{"compound": "bare RuAl(110) surface", "system": "surface Ru atom (bonded to H, 6 Al and 4 Ru; level with the adsorbate-free surface's top heavy atom) beside reacted SiHCl3 (split into Cl2Si (on Ru), H (on Ru) and Cl (on Al and Ru)), coverage 1.00 per nm²", "method": "PBEsol ΔSCF on r2SCAN+rVV10 geometries", "remark": "its lab check passed, but had no case like this; other products may be lower", "core-level Ru 3d5/2 binding-energy shift (relative to the substrate's own line) [eV]": -0.07}